When ArNiF4 (P-1) is calculated with HSE, the calculated bandgap is 0.58 eV.

When Fe2CuS6 (Pmn21) is calculated with GGA-PBE, the calculated bandgap is 0.00 eV.

We ran HSE on NiI2Br2 (C2/m) and found that its calculated bandgap is 1.37 eV.

We ran r²SCAN on AuPtLa (F-43m) and found that its calculated bandgap is 0.00 eV.

When Mo2Nb2O11 (C2/m) is calculated with r²SCAN, the calculated bandgap is 2.17 eV.

When Ar3Rb2K4Te3 (I4/mmm) is calculated with r²SCAN, the calculated bandgap is 2.96 eV.

When CeAgNSe (P4/nmm) is calculated with HSE, the calculated bandgap is 1.58 eV.

When Cr3ScMg2O8 (C2) is calculated with HSE, the calculated bandgap is 4.87 eV.

When thallium(I) iodate (R3m) is calculated with HSE, the calculated bandgap is 3.67 eV.

When KAsF4 (P21) is calculated with HSE, the calculated bandgap is 6.29 eV.

We ran HSE on RhLiSi2O6 (C2/c) and found that its calculated bandgap is 3.92 eV.

When LaTlOSe (P21/m) is calculated with r²SCAN, the calculated bandgap is 1.16 eV.